DFT results

With DFT-PBEsol, we obtain for CuInS$_{3}$Sr [Cmcm] (remark: without LO-TO splitting) a highest phonon wavenumber at q = 0 (without LO–TO splitting) of 281 1/cm.

Calculations on AgI$_{4}$Li$_{2}$Na [I$\bar{4}$2m] (uniaxially strained by -1.5% along [110]) with MACE-MPA-0 (machine-learned potential) yield a strain energy per atom of 0.207 meV/atom and a σ (uniaxial, tension positive) of -0.120 GPa.